{"formula": "dissociation of adsorbed cyclo[CH(SiCl2)CHCHCHCH] into adsorbed Cp and adsorbed SiCl2 on Ru/Si-terminated CsCl-type RuSi(110)", "xc": "r2SCAN+rVV10//rev-vdW-DF2", "remark": "the same calculation in rev-vdW-DF2 missed its lab check", "energy barrier for the surface reaction from the adsorbed initial state [eV]": 1.05}
{"formula": "AlCl3 on amorphous Al2O3 with 7.2 OH/nm²", "case": "0.90 intact molecules per nm²", "xc": "HSE06-D3//r2SCAN+rVV10", "remark": "not checked against measurements; one small patch, and a learned potential made the glass; the surface is metastable, as it has a lower form; a bond of the surface opens", "E_ad referenced to 0.5 Al2Cl6 [eV]": -2.14}